DFT results

| Formula | Symmetry | Case | Functional | Remark | Result |
|---|---|---|---|---|---|
| Al2CuSe4(1 0 1) surface | I-42m | 19.1 Å film | SOGGA | - | DOS within ~0.2 eV of E_F 0.581 states/eV per atom |
| MgNi6Ga8 | R-3 | (10-11) surface, 11.2 Å film | r²SCAN+rVV10 | - | DOS within ~0.2 eV of E_F 0.351 states/eV per atom |
| SrMgZn2Ge2 | P-3m1 | (11-20) surface, 6.4 Å film | HSE12s | - | DOS within ~0.2 eV of E_F 0.398 states/eV per atom |
| La3As2S(0 1 0) surface | Immm | 9.0 Å film | r²SCAN | - | DOS within ~0.2 eV of E_F 0.296 states/eV per atom |
| NaFeH3 | P63/mmc | (11-20) surface, 7.5 Å film | r²SCAN | - | DOS within ~0.2 eV of E_F 0.230 states/eV per atom; electron spin polarization in an energy window around E_F -37.39 %; largest atomic spin magnetic moment 1.998 Bohr magnetons |
| linzhiite (iron disilicide) | - | (1 1 0) face, 9.5 Å film | HISS | - | DOS within ~0.2 eV of E_F 0.247 states/eV per atom |
| CaMgLa2 | P4/mmm | (110) surface, 11.3 Å film | WC | - | DOS within ~0.2 eV of E_F 1.217 states/eV per atom |
| RuVO3(0 1 0) surface | P-1 | 12.7 Å film | GGA-PBEsol | - | DOS within ~0.2 eV of E_F 0.469 states/eV per atom; electron spin polarization in an energy window around E_F 38.86 %; largest atomic spin magnetic moment 0.977 Bohr magnetons |
| Ni2CuSb | Fm-3m | (110) surface, 10.4 Å film | BLYP | - | DOS within ~0.2 eV of E_F 0.810 states/eV per atom |
| Heusler SnPd2Hf(1 1 0) surface | Fm-3m | 4.6 Å film | optB88-vdW | - | DOS within ~0.2 eV of E_F 0.719 states/eV per atom |
| BiGa3(10-10) surface | P6_3/mmc | 17.1 Å film | r²SCAN | doubtful | DOS within ~0.2 eV of E_F 0.350 states/eV per atom |
| NbRuO4(1 1 0) surface | I4_1md | 9.6 Å film | SOGGA | - | DOS within ~0.2 eV of E_F 0.437 states/eV per atom; electron spin polarization in an energy window around E_F -21.27 %; largest atomic spin magnetic moment 0.758 Bohr magnetons |